First-principles data

CuTaO3 (R-3c)
functional: r2SCAN
formation energy: -2.23 eV/atom

Sn<sub>2</sub>CuAu<sub>3</sub>Sb<sub>2</sub> (P2, no. 3), (2,2) superlattice
functional: PET-OMAD-S (machine-learned potential)
formation energy: -0.10 eV/atom

CsK3Cd4Sb4 (P2/m)
functional: PET-MAD-S 1.6+D3(BJ) (machine-learned potential)
formation energy: -0.51 eV/atom

Pt<sub>2</sub>Ni (Fm-3m, no. 225)
functional: RPBE
remark: doubtful: it includes the strain energy of another functional's geometry
formation energy: 0.24 eV/atom

Fe<sub>2</sub>Sb<sub>2</sub>PS (Pm, no. 6)
functional: PBEsol
formation energy: -0.35 eV/atom

Ru<sub>4</sub>NbTaTi<sub>2</sub> (P4/mmm, no. 123)
functional: rSCAN
remark: doubtful: it includes the strain energy of another functional's geometry
formation energy: -0.56 eV/atom

GaAlSc<sub>4</sub>N<sub>6</sub> (Pmmn, no. 59), (2,2) superlattice
functional: PET-MAD-S 1.6+D3(BJ) (machine-learned potential)
formation energy: -1.78 eV/atom

Cu2AgIn (P4/mmm)
functional: PET-MAD-S 1.6 (machine-learned potential)
formation energy: 0.04 eV/atom

NbTaNa<sub>2</sub>O<sub>6</sub> (R3, no. 146)
functional: r2SCAN
remark: doubtful: it includes the strain energy of another functional's geometry
formation energy: -2.79 eV/atom

GeSe2, sheet
functional: PET-MAD-S 1.6 (machine-learned potential)
remark: doubtful: it includes the strain energy of another functional's geometry
formation energy: -0.13 eV/atom

Al<sub>2</sub>SbAs (Pca2<sub>1</sub>, no. 29), (2,2) superlattice
functional: PBE
formation energy: -0.31 eV/atom

InTe, sheet
functional: optB86b-vdW
remark: doubtful: it includes the strain energy of another functional's geometry
formation energy: -0.21 eV/atom

NiCoGeSi (Pm, no. 6), (1,1) superlattice
functional: PBEsol
remark: doubtful: it includes the strain energy of another functional's geometry
formation energy: -0.46 eV/atom

SrNaInHg (P4/mmm), 2 + 2 superlattice
functional: r2SCAN+SOC
remark: doubtful: it includes the strain energy of another functional's geometry
formation energy: -0.40 eV/atom

WSSe, freestanding sheet
functional: MACE-MPA-0+D3(BJ) (machine-learned potential)
formation energy: -0.66 eV/atom

NiIr (Pmmn), 2 + 2 superlattice
functional: PBE
formation energy: 0.00 eV/atom

Hf2SnSiO8 (P-1), 1 + 1 superlattice
functional: PBE
formation energy: -2.66 eV/atom

antiperovskite GaMn<sub>3</sub>C (Pm-3m, no. 221)
functional: PBEsol
formation energy: -0.19 eV/atom

BiLi<sub>2</sub>Ag (Fm-3m, no. 225)
functional: PET-MAD-S 1.6 (machine-learned potential)
remark: doubtful: the cell's symmetry or starting geometry may have kept it from a lower structure
formation energy: -0.37 eV/atom

PdBrCl (R-3m), 4 + 4 superlattice
functional: vdW-DF-cx
formation energy: -0.48 eV/atom

Cd<sub>2</sub>Pb<sub>2</sub>Se<sub>2</sub>TeS (Pm, no. 6), (1,1) superlattice
functional: LDA
formation energy: -0.44 eV/atom

YTiC4 (Pmmm)
functional: PBE
remark: doubtful: it includes the strain energy of another functional's geometry
formation energy: 0.09 eV/atom

Sn<sub>2</sub>Cs<sub>2</sub>IBr<sub>4</sub>Cl (P4/mmm, no. 123), (2,2) superlattice
functional: MS2
remark: doubtful: it includes the strain energy of another functional's geometry
formation energy: -1.31 eV/atom

RuMo<sub>2</sub>TiN<sub>2</sub> (Imm2, no. 44)
functional: revPBE
remark: doubtful: it includes the strain energy of another functional's geometry
formation energy: -0.36 eV/atom